DFT results

| Crystal | System | Functional | Remark | Initial-state In 1s binding-energy shift (relative to its element's mean in the defect-free film) [eV] | Initial-state In 1s binding-energy shift (relative to the same atom without the defect) [eV] |
|---|---|---|---|---|---|
| amorphous In-Ga mixed oxide with a molar In-to-Ga ratio of 1:2 | In atom (bonded to 5 O; 3.05 Å from the defect) at interstitial H (charge +1; as a hydroxyl; nearest metals Ga at 2.3 Å, Ga at 2.4 Å, In at 2.5 Å, Ga at 3.0 Å and In at 3.0 Å) | r²SCAN | not checked against measurements; a learned potential made the glass; without the cell's charged background, about 0.2 eV higher per unit of positive charge; with the core hole its sign may differ | -0.14 | 0.13 |